Computed values

Within r²SCAN+rVV10, the band of the Si-O stretch of OH bonded to Si (mixed with the motion of the slab's own bonds; 2 modes per cell) at the reacting site after the step O-MoCl4* + SiH4 → O-MoHCl3* + SiH3Cl (earlier: MoCl5 binds at O-H and loses Cl as HCl) on α-cristobalite SiO<sub>2</sub>(101) surface with 4.9 single silanol groups per nm² (cell covering 1.6 square nanometres) (remark: the product may have lower forms) is found to have an average interatomic distance in the bonds that stretch of 1.621 Å.